La2AlGe2 (C2/c) | r2SCAN | shear modulus: 44 GPa | Young's modulus: 109 GPa
V5Sb4 (I4/m) | PBEsol | shear modulus: 59 GPa | Young's modulus: 148 GPa
Rb2TiSi3O9 (P6_3/m) | r2SCAN | shear modulus: 56 GPa | Young's modulus: 135 GPa
Ir8As23Se (Pm) | r2SCAN | shear modulus: 93 GPa | Young's modulus: 229 GPa
BiCuOS (P4/nmm) | r2SCAN | shear modulus: 37 GPa | Young's modulus: 99 GPa
Hf2TaC3 (Pnma) | r2SCAN | shear modulus: 218 GPa | Young's modulus: 519 GPa
PtAl35N36 (P3m1) | r2SCAN | shear modulus: 127 GPa | Young's modulus: 316 GPa
ZnGaAsS (R3m) | r2SCAN | shear modulus: 42 GPa | Young's modulus: 105 GPa
Mn3WO6 (R-3) | r2SCAN | shear modulus: 47 GPa | Young's modulus: 127 GPa
Si2Se (Pmmn) | r2SCAN | shear modulus: 26 GPa | Young's modulus: 62 GPa
Sc4Pd3Cu (P4/mmm) | r2SCAN | shear modulus: 44 GPa | Young's modulus: 117 GPa
Ta3Cr3N (Fd-3m) | r2SCAN+rVV10 | shear modulus: 144 GPa | Young's modulus: 366 GPa
YZr5N6 (C2/m) | PBEsol | shear modulus: 157 GPa | Young's modulus: 389 GPa
ZrCr5P3 (P2_1/m) | r2SCAN | shear modulus: 88 GPa | Young's modulus: 210 GPa
K2PbCl4 (potassium tetrachloroplumbate(II)) (Pbam) | r2SCAN+rVV10 | shear modulus: 9 GPa | Young's modulus: 24 GPa
NaNb2O4(AsO4) (P21/c) | r2SCAN | shear modulus: 41 GPa | Young's modulus: 103 GPa